| formula | space group | functional | result |
|---|---|---|---|
| C<sub>18</sub>H<sub>12</sub>CuN<sub>6</sub>S<sub>4</sub> | P-1 | r2SCAN+rVV10 | a-axis hole effective mass 3.8 m_e; hole mass 5° off the c-axis 22 m_e |
| MnC10O2N8H8 | #2 | r2SCAN+rVV10 | hole effective mass at 6° from [01−1] 5.1 m_e; effective hole mass m<sub>h</sub> parallel to [011] 18 m_e |
| C<sub>4</sub>H<sub>10</sub>HgS<sub>2</sub> | C2/c | r2SCAN+rVV10 | a-axis hole effective mass 1.1 m_e; b-axis hole effective mass 2.4 m_e |
| CuSrO<sub>2</sub>I | Cmcm | r2SCAN meta-GGA | a-axis hole effective mass 0.50 m_e; m*<sub>h</sub>,∥c 0.59 m_e |